{"compound": "orthorhombic ThAs2O7", "space_group": "No. 63", "method": "PBE", "V/N [Å^3/atom]": 20.8}
{"compound": "VBC", "space_group": "Cmcm", "method": "r2SCAN", "V/N [Å^3/atom]": 8.1}